Calculated properties

Mg2InN (Cmcm) by r²SCAN → density 4.39 g/cm³, formation energy ΔE_cp relative to the most competing phases 61 meV per atom, energy of cohesion 3.21 eV atom⁻¹, density of states at the Fermi level 0.11 per eV per atom
CaBe2As2 (I4/mmm) by r2SCAN+rVV10 → density 4.02 g/cm³, formation energy ΔE_cp relative to the most competing phases 83 meV per atom, energy of cohesion 3.91 eV atom⁻¹
LuScPd (Pnma) by r²SCAN → density 8.26 g/cm³, formation energy ΔE_cp relative to the most competing phases -10 meV per atom, energy of cohesion 4.82 eV atom⁻¹, density of states at the Fermi level 1.03 per eV per atom
CaMgCo2Si2 (P4/nmm) by r2SCAN+rVV10 → density 3.96 g/cm³, formation energy ΔE_cp relative to the most competing phases 63 meV per atom, energy of cohesion 4.34 eV atom⁻¹, density of states at the Fermi level 0.38 per eV per atom
HfNb3Se2 (Cm) by r²SCAN → density 8.43 g/cm³, formation energy ΔE_cp relative to the most competing phases 39 meV per atom, energy of cohesion 5.86 eV atom⁻¹, density of states at the Fermi level 0.34 per eV per atom
Ti18Al5Ge7N9 (Cm) by r²SCAN → density 5.23 g/cm³, energy of cohesion 5.60 eV atom⁻¹, density of states at the Fermi level 0.319 per eV per atom
ordered TaCo2Ga0.75Al0.25 (I4/mmm) by r²SCAN → density 11.49 g/cm³, formation energy ΔE_cp relative to the most competing phases -1 meV per atom, energy of cohesion 5.51 eV atom⁻¹, density of states at the Fermi level 0.19 per eV per atom
Ga2Ge2S5 (Pna21) by r²SCAN → density 3.59 g/cm³, formation energy ΔE_cp relative to the most competing phases 23 meV per atom, energy of cohesion 3.70 eV atom⁻¹
Al32O45 (R32) by r²SCAN → density 3.88 g/cm³, formation energy ΔE_cp relative to the most competing phases 47 meV per atom, energy of cohesion 6.33 eV atom⁻¹, density of states at the Fermi level 0.01 per eV per atom
TiSnMoO7 (P21/c) by r2SCAN+rVV10 → density 5.38 g/cm³, formation energy ΔE_cp relative to the most competing phases 43 meV per atom, energy of cohesion 5.83 eV atom⁻¹
Al7Ta16NbO48 (Fmmm) by r²SCAN → density 8.37 g/cm³, energy of cohesion 7.13 eV atom⁻¹
ReB3 (P-6m2) by r²SCAN → density 10.81 g/cm³, formation energy ΔE_cp relative to the most competing phases 28 meV per atom, energy of cohesion 6.84 eV atom⁻¹, density of states at the Fermi level 0.15 per eV per atom
TmAl2Ge2 (P4/nmm) by r²SCAN → density 6.14 g/cm³, formation energy ΔE_cp relative to the most competing phases 274 meV per atom, density of states at the Fermi level 0.32 per eV per atom
Ir2CuGa3 (C2) by r²SCAN → density 13.17 g/cm³, formation energy ΔE_cp relative to the most competing phases 75 meV per atom, energy of cohesion 4.79 eV atom⁻¹, density of states at the Fermi level 0.12 per eV per atom
Ac2CdO4 (Pbca) by r²SCAN → density 8.53 g/cm³, formation energy ΔE_cp relative to the most competing phases 71 meV per atom, energy of cohesion 5.63 eV atom⁻¹
NiPd3Si4 (P21/m) by r²SCAN → density 7.24 g/cm³, formation energy ΔE_cp relative to the most competing phases 29 meV per atom, energy of cohesion 4.94 eV atom⁻¹, density of states at the Fermi level 0.26 per eV per atom
NiTiF8 (P21212), without spin polarization by r2SCAN+rVV10 → density 3.77 g/cm³, energy of cohesion 4.30 eV atom⁻¹
Th2O2S (P-3m1) by PBEsol → density 9.93 g/cm³, formation energy ΔE_cp relative to the most competing phases 30 meV per atom, density of states at the Fermi level 0.32 per eV per atom
Zn20Ge2Si18AsN39 (P1) by r²SCAN → density 5.06 g/cm³, energy of cohesion 4.74 eV atom⁻¹
Na3Ir4O12 (P1) by r²SCAN → density 6.76 g/cm³, energy of cohesion 4.53 eV atom⁻¹
LiYb6Cu22 (Fm-3m) by r²SCAN → density 9.22 g/cm³, formation energy ΔE_cp relative to the most competing phases 36 meV per atom, energy of cohesion 3.57 eV atom⁻¹, density of states at the Fermi level 0.61 per eV per atom
SrCdB8O14 (Pmn21) by r²SCAN → density 4.30 g/cm³, formation energy ΔE_cp relative to the most competing phases 20 meV per atom, energy of cohesion 6.44 eV atom⁻¹
Ra2MnO3 (Pnma) by r2SCAN+U → density 8.04 g/cm³, formation energy ΔE_cp relative to the most competing phases 35 meV per atom
LuHf2Pt3Sn2Bi (C2221) by r²SCAN → density 12.99 g/cm³, formation energy ΔE_cp relative to the most competing phases 19 meV per atom, energy of cohesion 5.84 eV atom⁻¹
ordered Rb0.5K0.5Ti2W5Bi (P4/nmm) by r2SCAN+rVV10 → density 11.28 g/cm³, formation energy ΔE_cp relative to the most competing phases 69 meV per atom, energy of cohesion 6.25 eV atom⁻¹, density of states at the Fermi level 0.39 per eV per atom
ordered LiTe0.5S1.5 (P21/c) by r²SCAN → density 3.18 g/cm³, formation energy ΔE_cp relative to the most competing phases -44 meV per atom, energy of cohesion 3.17 eV atom⁻¹
NbPd2Pt (I4/mmm) by r²SCAN → density 13.49 g/cm³, formation energy ΔE_cp relative to the most competing phases 18 meV per atom, energy of cohesion 5.62 eV atom⁻¹, density of states at the Fermi level 0.49 per eV per atom
double perovskite Ba2LuNbO6 by r²SCAN → density 7.19 g/cm³, formation energy ΔE_cp relative to the most competing phases -85 meV per atom, energy of cohesion 6.60 eV atom⁻¹
Tm2O2(CN2) (P-3m1) by r2SCAN+rVV10 → density 7.43 g/cm³, formation energy ΔE_cp relative to the most competing phases -63 meV per atom
Li3Ag2Al3Se6Br2 (I-43m) by r2SCAN+rVV10 → density 4.10 g/cm³, formation energy ΔE_cp relative to the most competing phases 36 meV per atom, energy of cohesion 3.66 eV atom⁻¹
K7Nb8O24 (R3m) by r²SCAN → density 4.51 g/cm³, formation energy ΔE_cp relative to the most competing phases 36 meV per atom, energy of cohesion 5.94 eV atom⁻¹, density of states at the Fermi level 0.35 per eV per atom
Ni24OsSi7 (Pm-3m) by PBEsol → density 8.87 g/cm³, density of states at the Fermi level 0.67 per eV per atom